Computed values

Ta₄Ru₅Zn (space group P4/mmm), (110) surface plane, 4.5 Å film by HSE12 → vacuum work function 4.56 eV
Hf₃ZrC₂N₂ (space group R3m), (112̄0) surface plane, 4.8 Å film by r2SCAN+SOC → vacuum work function 3.33 eV
Sc₅GeS₅ (space group C2/m), (100) surface plane, 11.0 Å film by PBEsol → vacuum work function 3.75 eV
V₃Ru₅ (space group Pbam), (100) surface plane, 13.0 Å film by vdW-DF-C09 → vacuum work function 3.99 eV
Mo₂CoNiSi₂ (space group R3m), (112̄0) surface plane, 3.9 Å film by HSE06 → vacuum work function 4.66 eV
ZrAu (space group P4/nmm), (100) surface plane, 12.3 Å film by PBEsol → vacuum work function 3.63 eV
WRh₂Cu, (100) slab, about 8 Å thick ({110} on the underlying tetragonal axes), with Ag for the outermost Cu by r2SCAN → vacuum work function 4.87 eV
Y₅CS₅ (space group C2/m), (100) surface plane, 11.5 Å film by PBEsol → vacuum work function 3.51 eV